Simulation summary

Ag2Zn2Al3 (C2/m) by r²SCAN → energy width ΔE of the hyperbolic window 0.00 eV, interband ε2 averaged over 800–2500 nm 59
Y4ScAl2 (R-3m) by r²SCAN → energy width ΔE of the hyperbolic window 0.00 eV, interband ε2 averaged over 800–2500 nm 29
Ni₁₂Y₂P₇ (P6̄) by r²SCAN → energy width ΔE of the hyperbolic window 0.00 eV, interband ε2 averaged over 800–2500 nm 41
ZnCu₂Ni₉ (P4/mmm) by r²SCAN → energy width ΔE of the hyperbolic window 0.00 eV, interband ε2 averaged over 800–2500 nm 43
AlGaPt₂La (I4̄m2) by r²SCAN → energy width ΔE of the hyperbolic window 0.00 eV, interband ε2 averaged over 800–2500 nm 30
PdMg₄ (I4₁/a) by r²SCAN → energy width ΔE of the hyperbolic window 0.00 eV, interband ε2 averaged over 800–2500 nm 65
Al₄Pd₂MgSc (Amm2) by r²SCAN → energy width ΔE of the hyperbolic window 0.00 eV, interband ε2 averaged over 800–2500 nm 40
NbHfN (P3m1) by r²SCAN → energy width ΔE of the hyperbolic window 0.00 eV, interband ε2 averaged over 800–2500 nm 37